Simulation summary

Task: estimate the HSE06 on r²SCAN geometries result for an O atom (bonded to 4 In; 3.22 Å from the defect) at an O vacancy (charge 0; the missing O was bonded to 3 In and 1 Zn; nearest metals Zn at 1.9 Å, In at 2.0 Å, In at 2.1 Å, In at 2.3 Å and In at 3.7 Å) in amorphous In-Ga-Zn-O (In:Ga:Zn = 4:1:1) (remark: such values missed their lab check; a learned potential made the glass; it may ionize in a larger cell).
Answer: quadrupole coupling C_Q of ¹⁷O -1.22 MHz

Q: What does r²SCAN on r²SCAN+rVV10 geometries give for an O atom (in MoO2; bonded to Mo) of the adsorbed product of the step MoO2Cl* → MoO2* + Cl* (earlier: MoO2Cl2 dissociates at its bond to Cl) on adsorbate-free Rh (111) facet (adsorption density 1.01 nm⁻²) (remark: the product may have lower forms)?
A: The Bader charge of O (ground state) is -0.84 e, the Bader charge of O (with the core hole, counting its charge) is -0.61 e and the adsorbate's gain of Bader electrons with the core hole (which overstates the charge transfer) is 0.92.

Task: estimate the transition-state theory on optB88-vdW//r²SCAN+rVV10 result for the reaction HfCp(NMe2)3 → Hf(C5H5)(NMe2)2* + NMe2* (HfCp(NMe2)3 = (cyclopentadienyl)tris(dimethylamido)hafnium) at a full inhibitor layer of butylphosphonic acid (bound by BuPO3H2 → PC4H10O3* + ½ H2; 5.7 per nm²) on bare (0001) face of ruthenium (1.57 nm² supercell, gas pressure 10 Pa) (remark: not checked against measurements; a surface atom is drawn up, over an unknown barrier; from a constrained structure, not a true saddle; the final products' energy is unknown; the reference layer relaxed to a lower form; the top may be a constrained point on the way into the layer; with estimated vibrations).
Answer: log10 of the net rate per site in s⁻¹, ignoring competing reactions (150 °C) -71.5, log10 of the net rate per site in s⁻¹, ignoring competing reactions (250 °C) -59.2 and log10 of the net rate per site in s⁻¹, ignoring competing reactions (350 °C) -50.8

Q: What does CCSD(T)//ωB97X-D3(BJ) give for the gas-phase DI channel e⁻ + TeO2(OH)2 → 2e⁻ + TeO(OH)2⁺ + O (remark: not checked against measurements)?
A: The thermochemical threshold energy at 0 K is 12.41 eV.

Task: estimate the HSE06 result for N replacing O (NO) in monoclinic gallia (O site in a shell of 4 Ga, mean radius 2.01 Å, charge states 0 and -1 with net moments of 1 μB and 0 μB respectively, the 0 state being metastable) (remark: such energies were too low in their lab check).
Answer: vertical emission energy if radiative (electron capture at charge 0) 0.94 eV and vertical photoionization energy (electron release from charge -1) 3.71 eV

Task: estimate the r²SCAN+rVV10//rev-vdW-DF2 result for the elementary step CH2* + O* → CH* + OH* on W(110) (remark: the same calculation in rev-vdW-DF2 missed its lab check).
Answer: activation barrier from the separately adsorbed reactants 1.24 eV

Q: What does HSE06 ΔSCF on r²SCAN geometries give for an O atom (neighbours Ga at 1.86 Å (which has 4 O), Zn at 2.01 Å (3 O), Zn at 2.05 Å (4 O), Zn at 2.15 Å (4 O); 2.57 Å from the defect) at an O vacancy holding one H (charge -1; as H on metal; the missing O was bonded to 1 Ga and 3 Zn; nearest metals Zn at 1.5 Å, Zn at 1.6 Å, Zn at 1.8 Å, Zn at 2.0 Å and Zn at 3.3 Å) in gallium zinc oxide (amorphous, 1 Ga per 2 Zn) (remark: not checked against measurements; a learned potential made the glass; metals trap two of the electrons, and in HSE06 such forms are almost never as stable as charge +1; without the cell's charged background, about 0.2 eV higher per unit of positive charge)?
A: The core-level O 1s binding-energy shift (relative to its element's mean in the defect-free film) is 0.14 eV.

Task: estimate the LAK on r²SCAN geometries result for an O atom (bonded to 1 Ga and 3 Zn at 1.95 to 2.12 Å) in amorphous InGaZnO4 of low density (5.24 g/cm³) (defect-free, quenched sample 8) (remark: such values missed their lab check; a learned potential made the glass).
Answer: quadrupole coupling C_Q of ¹⁷O -2.46 MHz

Task: estimate the RPBE//r²SCAN+rVV10 result for the reaction Al(HCOO)3* → Al vacancy + Al(HCOO)3(g) at a top Al atom (originally bonded to 4 F and 2 O) on amorphous AlOF (a-AlOF) (on a reconstructed surface, cell area 1.39 nm²) (remark: not checked against measurements; a state may be metastable; one site of one small amorphous model).
Answer: desorption energy of the etch product 1.85 eV

Task: estimate the HSE06 result for a Ga dangling bond (backed by three N) with added H near the interface of Al2O3 on Al0.25Ga0.75N(0001) (d = 0.8 Å into Al0.25Ga0.75N, interface 1: Ga-polar Al0.25Ga0.75N(0001)/Al2O3) (remark: one site in one model; the passivant doesn't stay bonded at the defect; the defect moves or rebonds away from this site).
Answer: net spin moment (charge state +2) 0.00 μB

Task: estimate the ωB97X-D3(BJ) result for gaseous NEtMe2 (name: ethyldimethylamine).
Answer: shortest C-H bond length 1.099 Å, longest C-H bond length 1.115 Å, C-C bond length 1.524 Å, shortest C-N bond length 1.453 Å and longest C-N bond length 1.460 Å

Q: What does ωB97M-V/SMD//B3LYP-D4 give for the second transition state in the aqueous cleavage of the In-O bond of In(OH)2(H2O)-OIn(OH)2(H2O) (a cluster model of In2O3) by two HF (3 further explicit waters, etchant at 1 mol/L, its parts already together, a path on which the metal first binds the new group; at this point: In-O breaks)?
A: The In-O Wiberg bond order (bond to the leaving group) is 0.07, the intrinsic atomic orbital charge on the central In is 1.66 e and the intrinsic atomic orbital charge on the leaving O is -0.91 e.

Q: What does HSE06 give for wurtzite Al0.75Sc0.25N with Lu on 12.5% of the cation sites (stress-free, one quasi-random Al30Sc12Lu6N48 cell, single domain) (remark: not checked against measurements)?
A: The piezoelectric constant e33 is 2.64 C/m², the piezoelectric constant e31 is -0.76 C/m², the piezoelectric constant e15 is -0.23 C/m² and the piezoelectric constant e31,f of a clamped film is -2.52 C/m².

Task: estimate the CCSD(T)//ωB97X-D3(BJ) result for gaseous BiI3 (name: bismuth triiodide) (remark: not checked against measurements; probably a little low, as the bonds to iodine come out too short).
Answer: vertical electron affinity 1.59 eV and anion vertical detachment energy 3.57 eV

Task: estimate the r²SCAN+rVV10 result for a gain peak (mostly the Si-H stretch of SiH3 bonded to Si) in the infrared difference spectrum (after less before, reacting groups only, field normal to the surface, 20 cm-1 line width) of the step Si2H6(g) → Si2H5* + H* (at two bonded surface atoms (bare Ge and bare Ge)) on otherwise hydrogen-terminated Ge(110) surface (lateral cell size 1.4 nm²) (remark: not checked against measurements; this method's intensities are noisy on Si and Ge, and weak ones by twofold or more; the product may have lower forms).
Answer: infrared intensity gained (per cell, as that of one line of the same height) 51 km/mol

Task: estimate the r2SCAN result for the complex formed by Si replacing Hf and Si replacing Hf (SiHf–SiHf) in ferroelectric orthorhombic hafnium dioxide (minimum-energy configuration at every charge state) (remark: not checked against measurements).
Answer: lowest principal value of the elastic dipole (positive if it expands the crystal) (charge -2, Fermi level at the valence band top) 10.8 eV, middle principal value of the elastic dipole (positive if it expands the crystal) (charge -2, Fermi level at the valence band top) 14.9 eV and highest principal value of the elastic dipole (positive if it expands the crystal) (charge -2, Fermi level at the valence band top) 16.1 eV

Task: estimate the optB88-vdW//rev-vdW-DF2 result for the elementary step CH3CH(CH3)NCH* + O* → CH3CH(CH3)NC* + OH* on Ni(111) (remark: the same calculation in rev-vdW-DF2 missed its lab check).
Answer: activation barrier from the separately adsorbed reactants 1.34 eV

Q: What does PBE0-D3(BJ)//ωB97X-D3(BJ) give for the gas-phase dissociation Si(OEt)3 → Si(OEt)2 + OEt (remark: not checked against measurements; a structure keeps a stray imaginary mode)?
A: The bond dissociation energy at 0 K is 2.76 eV.

Task: estimate the ωB97M-V/SMD//B3LYP-D4 result for the first transition state in the aqueous cleavage of the Si-O bond of Si(CH3)(OH)2-OSiH3 (a cluster model of a low-k organosilicate) by water (helped by H2PO4⁻) (3 further explicit waters, etchant at 1 mol/L, associative path; at this point: Si-O forms and H transfer).
Answer: Si-O Wiberg bond order (bond to the leaving group) 0.51, intrinsic atomic orbital charge on the central Si 1.76 e, intrinsic atomic orbital charge on the leaving O -1.01 e and Si-O Wiberg bond order (forming bond) 0.47

Task: estimate the PBE0-D3(BJ) result for gaseous TiCl4(thf) (thf: tetrahydrofuran).
Answer: shortest Ti-Cl distance (centre to ligand) 2.194 Å, longest Ti-Cl distance (centre to ligand) 2.218 Å, Ti-O distance (centre to ligand) 2.215 Å, intrinsic atomic orbital charge on the central Ti 1.22 e and Bader charge on the central Ti 2.13 e

Task: estimate the HSE06 result for As replacing Zn (AsZn) in zinc-blende ZnTe (remark: a charge may not be stable).
Answer: zero phonon line (hole capture at charge 0) 1.26 eV, relaxation energy (hole capture at charge 0) 0.74 eV, mean phonon energy (hole capture at charge 0) 11 meV, lower bound on the Huang Rhys factor (hole capture at charge 0) 70.0, classical barrier to nonradiative capture (hole capture at charge 0) 0.09 eV and emission peak if radiative (hole capture at charge 0) 0.52 eV

Task: estimate the rev-vdW-DF2 result for atomic hydrogen adsorbed on the Si-terminated (110) surface of Mo3Si with 7.4 preadsorbed bromine atoms per nm² (simulation cell of 1.35 nm² in the surface plane) (remark: this method missed its lab check on clean surfaces).
Answer: formation energy (against H2(g)) -0.15 eV and change in adsorption energy from the clean surface (positive if weaker) -0.06 eV

Task: estimate the PBE0-D3(BJ)/SMD//B3LYP-D4 result for the aqueous cleavage of the Ge-H bond of Ge(GeH3)F2-H (a cluster model of germanium) by HF (3 further explicit waters, etchant at 1 mol/L, associative path) (remark: this method missed its lab check; ωB97M-V's barriers for Ge and SiGe are far above those from measured etch rates).
Answer: Gibbs energy barrier at 25 °C (largest rise from the reactants or any minimum reached first) 109.8 kJ/mol and log10 of the Eyring rate per bond in s⁻¹ (25 °C, 1 mol/L of etchant) -6.4

Task: estimate the r²SCAN ΔSCF result for an In atom (neighbours O at 2.08, 2.15, 2.16 and 2.19 Å; H at 1.85 Å; nearest metal Zn at 2.97 Å; 1.85 Å from the defect) at an O vacancy holding two H (charge +2; as one H on metal and a hydroxyl; the missing O was bonded to 2 In and 1 Zn; nearest metals Zn at 1.9 Å, In at 2.0 Å, In at 2.3 Å, In at 3.2 Å and In at 3.4 Å) in indium zinc oxide (amorphous, 1 In per 1 Zn) (remark: not checked against measurements; a learned potential made the glass; without the cell's charged background, about 0.2 eV higher per unit of positive charge).
Answer: core-level In 3d binding-energy shift (relative to its element's mean in the defect-free film) 0.48 eV